{"formula": "an O vacancy with added Cl near the interface of amorphous SiO2 on amorphous InGaZnO4", "case": "1.2 Å into the amorphous InGaZnO4 from interface 2", "xc": "r2SCAN meta-GGA", "remark": "one site in one model; includes a wider rearrangement of the stack; a lower structure may be missing; not checked against measurements", "binding energy with respect to atomic Cl (positive = exothermic binding) at EF = EV of amorphous InGaZnO4 [eV]": 2.58, "energy required to remove the Cl atom to a free atom, with the Fermi level at midgap of amorphous InGaZnO4 [eV]": 3.33}
{"formula": "a Si dangling bond (backed by three Si) with added Cl near the interface of nitrided SiO2 on Si(001)", "case": "1.4 Å into the Si from interface 1", "xc": "HISS", "remark": "one site in one model; the site was built around H, so may be tight; a lower structure may be missing; not checked against measurements", "energy released on binding a free Cl atom, with the defect in charge state 0 both before and after [eV]": 3.81, "dissociation energy to release a free Cl atom with the Fermi level at the VBM of Si (positive if bound) [eV]": 3.78, "binding energy Eb with respect to a free Cl atom (EF at Si mid-gap, Eb > 0 if bound) [eV]": 3.81, "Eb vs. free Cl atom (EF = EC of Si, positive if bound) [eV]": 3.57}
{"formula": "interface between Si4O5N2 and Si(001)", "case": "Si dangling bond (backed by three Si, a model of the Pb1 centre) with added Cl near the interface, at a depth of 1.1 Å in the Si from interface 2", "xc": "r2SCAN meta-GGA", "remark": "one site in one model; the site was built around H, so may be tight; a lower structure may be missing; not checked against measurements", "energy released on binding a free Cl atom, with the defect in charge state 0 both before and after [eV]": 2.70, "dissociation energy to release a free Cl atom with the Fermi level at the VBM of Si (positive if bound) [eV]": 2.70, "binding energy Eb with respect to a free Cl atom (EF at Si mid-gap, Eb > 0 if bound) [eV]": 2.70, "Eb vs. free Cl atom (EF = EC of Si, positive if bound) [eV]": 2.70}